Calculated properties

Q: What does HSE06 give for interstitial O near the interface of HfO2 on Si(001) (0.6 Å into the Si from interface 2, the lower (001) face of Si against HfO2, bonded to 2 Si at charge +2, bonded to 2 Si at charge 0) (remark: one site in one model; this method missed its lab check)?
A: The energy of the +2/0 charge transition level above the valence-band maximum of silicon is 0.37 eV, the thermodynamic transition level (+2/0), energy below the conduction band minimum of Si is 0.75 eV, the +2/0 CTL referenced to the VBM of amorphous HfO2 is 3.24 eV and the depth of the (+2/0) defect level below the conduction band edge of amorphous HfO2 is 2.32 eV.

Q: What does rev-vdW-DF2 give for chd adsorbed on Ru(0001) precovered with 1.9 (MeCp) per nm² (1.59 nm² cell, chd: 1,3-cyclohexadiene)?
A: The shortest interfacial C–Ru bond, adsorbate C to surface Ru is 2.17 Å, the shortest interfacial H–Ru bond, adsorbate H to surface Ru is 1.93 Å, the d_max(C-C) within the adsorbate is 1.53 Å and the C–H bond length in the adsorbate is 1.15 Å.

Task: estimate the HISS result for interstitial H near the interface of SiO2 on GaN(1-100) (0.1 Å into the amorphous SiO2 from interface 1, bonded to 1 O at charge +1, bonded to 1 Si at charge -1) (remark: one site in one model; a metastable level in HSE06; the H stays a proton, with its electrons on the stack's own atoms; the same calculation in HSE06 missed its lab check).
Answer: thermodynamic charge-state transition energy (0/-1) from the valence band top of GaN 2.81 eV

Q: What does r2SCAN give for an O atom (bonded to 1 In and 2 Ga; 2.69 Å from the defect) at an O vacancy holding one H (charge +1; as H on metal; the missing O was bonded to 2 In, 1 Ga and 1 Zn; nearest metals Ga at 1.8 Å, Zn at 2.3 Å, In at 2.6 Å, In at 2.9 Å and In at 3.1 Å) in amorphous oxide with a metal composition of In:Ga:Zn = 3:1:1 (remark: not checked against measurements; a learned potential made the glass; without the cell's charged background, about 0.2 eV higher per unit of positive charge; with the core hole its sign may differ)?
A: The initial-state ΔBE(O 1s) vs. the O mean in the defect-free film is -0.07 eV and the ΔEB(O 1s, initial state) with respect to the same site in the defect-free cell is 0.08 eV.

Q: What does HSE06 give for the Y_Hf–Ti_Hf pair in ferroelectric orthorhombic HfO2 (charge 0, spin 1/2, about C1 symmetry, nucleus: Hf with 7 O at 2.04 to 2.22 Å, 3.19 Å from the atom with the most spin) (remark: hardly checked against measurements for such a metal; a lower, rearranged state exists; the electron may be partly the host's own; the isotropic part lacks core polarization)?
A: The ¹⁷⁷Hf Fermi contact hyperfine interaction is -5.48 MHz and the ¹⁷⁷Hf dipolar HFC A_dip (A∥ = A_iso + 2A_dip) is -0.19 MHz.

Task: estimate the r²SCAN on HSE06 geometries result for Cu on the B site in c-BN (charge -1, spin 1/2, about Cs symmetry, nucleus: B with 4 N at 1.49 to 1.58 Å, 2.6 Å from the atom with the most spin) (remark: in a test radical the isotropic part was over 25% off the all-electron value).
Answer: ¹¹B isotropic HFCC 0.68 MHz and b(¹¹B) (A∥ = a + 2b) 1.23 MHz

Task: estimate the r2SCAN result for the recoil ejection of TiCl2 from the surface of Cl-modified TiN(100) (N → 3 Cl, 2.8 per nm²), initially bare (collective kick of the TiCl2 unit (shared ligands in) along the surface normal, outward, 3 Ti–N and 5 Cl–Ti bonds to the surface, Ti at −2.69 Å relative to the highest atom, 0.71 nm² cell, 0 K) (remark: not checked against measurements).
Answer: energy required to fully detach neutral TiCl2 without re-optimisation of either fragment 9.08 eV

Q: What does ωB97X-D3(BJ) give for the transition state of the gas-phase protolysis SiF3I + HI → SiF2I2 + HF (singlet path)?
A: The absolute value of the imaginary frequency is 248 cm-1 and the total Hirshfeld charge of the reactant 1 fragment is -0.04 e.

Q: What does PBEsol on HSE06 geometries give for the Vac_As–Si_As pair in zincblende GaAs (F-43m) (charge -1, spin 1/2, about C1 symmetry, nucleus: Ga with 3 As at 2.51 to 2.65 Å and 1 Ga at 2.90 Å, 3.57 Å from the atom with the most spin) (remark: this charge is never the stable one)?
A: The spin density integrated over the atom's Voronoi cell is 0.046 electrons.

Task: estimate the binary-encounter-Bethe (BEB) theory on G0W0 levels//ωB97X-D3(BJ) result for gaseous SnMe3(dmp) (name: (3-dimethylaminopropyl)trimethyltin) (remark: not checked against measurements).
Answer: electron impact energy at maximum σ_ion 69 eV

Q: What does rev-vdW-DF2 give for the reaction Al(CH3CH(CH2)CH3)3Cl* → Al(CH3CH(CH2)CH3)2Cl* + CH3CH(CH2)CH3* on Al/Cu-terminated θ-CuAl2(101)?
A: The d(Al–C) at the transition state for the bond being cleaved is 2.25 Å, the modulus of the imaginary harmonic frequency of the transition structure on a rigid slab is 250 cm-1, the Bader charge on the adsorbate in the transition state (net) is -0.91 e and the ZPE correction to the forward barrier is 0.01 eV.

Q: What does PBEsol on HSE06 geometries give for Se on N's site in β-Si3N4 (P63/m) (charge -2, spin 1/2, on the N site with 3 Si at a mean 1.74 Å, about C1 symmetry, nucleus: Si with 4 N at 1.69 to 1.75 Å, 5.53 Å from the atom with the most spin) (remark: this charge is never the stable one; the isotropic part lacks core polarization)?
A: The ²⁹Si isotropic hyperfine coupling constant is -22.7 MHz and the ²⁹Si anisotropic HFCC A_aniso (A∥ = A_iso + 2A_aniso) is -1.04 MHz.